| formula | space group | case | functional | remark | highest zone-center phonon [cm⁻¹] |
|---|---|---|---|---|---|
| KLaNBr | R3m | ε_biax = +1.6% in the (11-20) plane | PBEsol | without LO-TO splitting | 368 |
| Cd2Hg2S3Te | P3m1 | - | Stillinger-Weber (force field) | without LO-TO splitting | 354 |